Computed values

| Crystal | Symmetry | System | Functional | Remark | Result |
|---|---|---|---|---|---|
| an extra Ti atom in amorphous LaAlO3 | - | charge +3, Fermi level at mid-gap, mean over cells' lowest sites | r2SCAN+rVV10 on r2SCAN geometries | not checked against measurements; a learned potential made the glass | solution energy with respect to elemental bulk Ti -3.26 eV; solution energy referenced to the isolated Ti atom -8.13 eV |
| wurtzite AlN | P63mc | Sc on Al's site next to a vacancy of N, charge -2, spin 1/2, about C1 symmetry, nucleus: Al with 3 N at 1.95 to 1.98 Å, 2.77 Å from the atom with the most spin | PBEsol on HSE06 geometries | - | quadrupole coupling constant CQ(²⁷Al) -5.03 MHz; spin density integrated over the atom's Voronoi cell 0.164 electrons |
| O₂ on chlorinated α-Al₂O₃(0001) (5.1 nm⁻² terminal Cl, 5.1 nm⁻² bridging OH) | - | adsorbed without dissociation, 0.73/nm² | HSE06-D3//r2SCAN+rVV10 | not checked against measurements | adsorption energy (negative if bound) -0.07 eV |
| gaseous Mn(SiH3)(CO)5⁺ | - | doublet, cation of: pentacarbonyl(silyl)manganese | ωB97X-D3(BJ) | - | Mn-Si internuclear distance 2.648 Å; shortest Mn–C bond length (central atom to ligand) 1.910 Å; maximum Mn–C distance (central atom to ligand) 2.004 Å; smallest C–Mn–C valence angle 89 degrees; maximum C–Mn–C valence angle 172 degrees; smallest angle subtended at manganese by its carbon and silicon neighbours 72 degrees |
| an extra Ag atom in amorphous AlN | - | charge 0, mean over cells | r2SCAN+rVV10 on r2SCAN geometries | not checked against measurements; a learned potential made the glass; charge or spin leaves the guest in some cells; may be too low, as a lower state was found; a lower path may be missing | migration barrier over 10 Å from the lowest-energy site 2.90 eV |
| bixbyite In₂O₃ | Ia3̄, no. 206 | point defect N_O, charge +2, spin 1/2, about C1 symmetry, nucleus: O with 1 N at 1.39 Å and 2 In at 2.21 to 2.48 Å, 1.39 Å from the atom with the most spin | HSE | - | local p-channel spin population (PAW-sphere projection) 0.214 electrons |
| amorphous Ga₂O₃ (a-Ga₂O₃) | - | O atom (bonded to 3 Ga; 3.97 Å from the defect) at an O vacancy holding two H (charge +2; as one H on metal and a hydroxyl; the missing O was bonded to 3 Ga; nearest metals Ga at 1.8 Å, Ga at 1.8 Å, Ga at 2.3 Å, Ga at 2.9 Å and Ga at 3.3 Å) | HSE06 on r2SCAN geometries | such values missed their lab check; a learned potential made the glass | ¹⁷O quadrupole coupling C_Q (eQV_zz/h) 6.29 MHz |
| monoclinic ZrO2 | P21/c | Mn on Zr's site, charge -2, spin 5/2, about C1 symmetry, nucleus: Zr with 7 O at 1.97 to 2.33 Å, 3.85 Å from the atom with the most spin | HSE | not checked against measurements | CQ(⁹¹Zr) -21.8 MHz; asymmetry parameter of the electric-field-gradient (EFG) tensor 0.75 |
| diamond cubic Si | Fd3̄m, no. 227 | Te_Si-Cᵢ associate, net spin moment: 0 μB for charge +2, 1 μB for charge +1 | DD-r2SCAN | such values missed their lab check | Franck–Condon energy EFC in final charge state +2, from the ground-state geometry of initial charge state +1 0.63 eV; Huang–Rhys S of the final charge state +2 after a vertical transition at the geometry of charge state +1 21; effective phonon frequency ħΩ for charge state +2 in the +2/+1 configuration coordinate diagram 30 meV; Franck–Condon energy EFC in final charge state +1, from the ground-state geometry of initial charge state +2 0.33 eV; Huang–Rhys S of the final charge state +1 after a vertical transition at the geometry of charge state +2 11; effective phonon frequency ħΩ for charge state +1 in the +2/+1 configuration coordinate diagram 28 meV |
| gas-phase [Co(tmeda)Cl₂] + OH ⟶ [Co(CH₃N(CH₂)CH₂CH₂N(CH₃)CH₃)Cl₂] + H₂O | - | tmeda: tetramethylethylenediamine | PW6B95-D3(BJ)//ωB97X-D3(BJ) | the same calculation in ωB97M-V missed its lab check on activation energies; spin-contaminated; a far lower saddle may exist | ΔH‡ (298 K, triplet path, vs. separated reactants) -56.3 kJ mol⁻¹ |
| cubic PtAl | P2₁3, no. 198 | freestanding 1.22-nm-thick (100)-oriented thin film, 10-atomic-layer slab, both sides Al/Pt-terminated and cleaved 0.92 Å above the next Al/Pt plane, top side covered by an ordered Cl overlayer (4.2 atoms nm⁻²), at 300 K, current parallel to the less conductive in-plane <100> axis | r²SCAN | not checked against measurements | ballistic conductance per unit width at E − EF = -0.2 eV 4.62 G₀/nm; ballistic conductance per unit width at E − EF = -0.1 eV 3.43 G₀/nm; ballistic conductance per unit width at E − EF = +0.1 eV 4.29 G₀/nm; ballistic conductance per unit width at E − EF = +0.2 eV 4.43 G₀/nm |
| V_N near the SiO₂/GaN(11̄00) interface | - | 6.2 Å deep in GaN, measured from interface 1, 4-fold coordinated by Ga | HSE | one site in one model; a metastable level; this method missed its lab check | defect level above the GaN VBM for a change of charge from +2 to +1 with atoms frozen in the initial-state geometry 1.35 eV; Franck-Condon relaxation energy in charge state +1 after the vertical transition from +2 0.94 eV; defect level above the GaN VBM for a change of charge from +1 to +2 with atoms frozen in the initial-state geometry -0.37 eV; Franck-Condon relaxation energy in charge state +2 after the vertical transition from +1 0.78 eV; mass-weighted structural difference between the equilibrium geometries in charge states +2 and +1 3.8 amu^½ Å |
| amorphous In-Zn oxide (In:Zn = 1:3) | - | O atom (bonded to 5 Zn; 3.42 Å from the defect) at an O vacancy holding one H (charge +1; as H on metal; the missing O was bonded to 1 In and 3 Zn; nearest metals Zn at 1.8 Å, Zn at 2.0 Å, In at 2.4 Å, Zn at 2.5 Å and Zn at 3.0 Å) | r²SCAN | such values missed their lab check; a learned potential made the glass; the sign means little, as η is near 1 | ¹⁷O quadrupole coupling C_Q (eQV_zz/h) -1.38 MHz; EFG tensor asymmetry 0.90 |
| interstitial O near the interface of amorphous SiO2 on amorphous InGaZnO4 | - | 1.2 Å into the amorphous InGaZnO4 from interface 1, bonded to 1 In + 1 O at charge +2, bonded to 2 Ga + 1 In at charge -2, Fermi level at the VBM of amorphous InGaZnO4, against O2 molecules | HSE | one site in one model; the defect moves or rebonds away from this site; not checked against measurements | ΔEf, charge state 0 1.28 eV |
| aqueous-phase scission of the aluminum–antimony bond in Al(OH)₂(H₂O)-SbH₂ (a molecular model for AlSb) by HF | - | 1 M etchant, 3 more waters treated explicitly, bond from the metal to the incoming group forms first | LC-ωPBE-D3(BJ)/SMD//B3LYP-D4 | this method missed its lab check; includes the metal's uptake of water; the metal may hold too few waters | Gibbs energy of the second intermediate relative to the separated reactants (with the bond broken and a new group other than water on the metal, 25 °C) -42.6 kJ/mol; free energy of the H-transfer transition state TS3 relative to the isolated reactants at 25 °C -28.5 kJ mol⁻¹ |
| amorphous InGaZnO₄ (a-InGaZnO₄) | - | Zn atom (bonded to 5 O; 2.29 Å from the defect) at an O vacancy holding one H (charge -1; as H on metal; the missing O was bonded to 1 In and 2 Ga; nearest metals Ga at 1.7 Å, Ga at 1.8 Å, In at 2.4 Å, Zn at 2.8 Å and Zn at 3.2 Å) | HSE06 on r2SCAN geometries | such values missed their lab check; a learned potential made the glass; metals trap two of the electrons, and in HSE06 such forms are almost never as stable as charge +1 | ⁶⁷Zn quadrupole coupling C_Q (eQV_zz/h) -19.3 MHz |
| a Si dangling bond (backed by two Si and one O) near the interface of La-doped HfO2/SiO2 on Si(001) | - | 0.5 Å into the Si from interface 1, the upper (001) face of Si against SiO2, total charge 0, reaction: Si-H → bare Si + H in a nearby bond | r²SCAN | one path at one site in one model; the same calculation in HSE06 missed its lab check | forward barrier height 2.86 eV; reverse activation energy 0.63 eV; ΔE = E_final − E_initial 2.23 eV |
| lithium-doped cubic rocksalt ZnO (8.33% of cation sites) with a compensating oxygen deficiency of 4.17% of the O sites | - | relaxed lattice parameters and positions (zero stress), one Zn₄₄Li₄O₄₆ SQS, no configurational averaging | r²SCAN | not checked against measurements | cell parameter a 4.260 Å |
| Rh(cycloocta-1,5-diene)(C5H5)_ads → Rh(cyclo[CCHCHCHCH])(cycloocta-1,5-diene)_ads + H_ads on the (100) facet of rhodium | - | cod: 1,5-cyclooctadiene | harmonic transition-state theory on r2SCAN+rVV10//rev-vdW-DF2 | the same calculation in rev-vdW-DF2 missed its lab check on barriers | log10 of the forward rate coefficient in s⁻¹ at 200 °C 6.5; log10 of the forward rate coefficient in s⁻¹ at 300 °C 7.6; log10 of the forward rate coefficient in s⁻¹ at 400 °C 8.4; log10 of the reactive sticking coefficient at 300 °C 0.0 |
| AlH(CH₃)₂ adsorbed on the Al/Ni-terminated (110) surface of NiAl precovered with 2.4 dmap per nm² | - | 1.64 nm² cell, dmap: 1-dimethylamino-2-propoxide | rev-vdW-DF2 | the layer rearranges into a higher form than its reference, and a lower one may exist; an adsorbed state may be short-lived; the layer has a lower arrangement that the search missed | shortest adsorbate-to-substrate Al–Ni bond distance 2.77 Å; shortest Al(adsorbate)–Al(surface) bond length 3.13 Å; shortest adsorbate-to-substrate H–Ni bond distance 1.55 Å; longest Al-C bond length in the adsorbate 2.02 Å; Al–H bond length in the adsorbate 1.80 Å |
| amorphous oxide of Ga and Zn in the atomic ratio 5:1 | - | O atom (bonded to 3 Ga; 2.72 Å from the defect) at an O vacancy holding one H (charge +1; as H on metal; the missing O was bonded to 3 Ga; nearest metals Ga at 1.7 Å, Ga at 2.7 Å, Ga at 2.8 Å, Ga at 3.1 Å and Ga at 3.4 Å) | LAK on r2SCAN geometries | such values missed their lab check; a learned potential made the glass | ¹⁷O quadrupole coupling C_Q (eQV_zz/h) 4.76 MHz |
| gaseous AlH(OH) | - | name: hydrido(hydroxo)aluminium | binary-encounter-Bethe (BEB) theory on Hartree-Fock orbitals with an ωB97M-V threshold | this method missed its lab check | total electron-impact ionization cross section at the peak 5.43 Å² |
| tetragonal WSi₂ | I4/mmm, no. 139 | N bound to the W vacancy, nitrogen with 4 Si in its first coordination shell | r²SCAN | - | q_Bader(N) -2.37 e; N Bader volume 12.5 Å³ |
| reaction MoCp2Cl2* → Mo(cyclo[CCHCHCHCH])CpCl2* + H* on Mo(110) precovered with 6.8 Cl per nm² | - | surface cell area 1.75 nm² | rev-vdW-DF2 | - | d(C–H) at the transition state for the bond being cleaved 1.22 Å; magnitude of the imaginary frequency at the transition state in the rigid-slab approximation 118 1/cm; total net Bader charge of the adsorbed species in the TS geometry -0.29 e; zero-point energy contribution to the forward activation barrier -0.11 eV |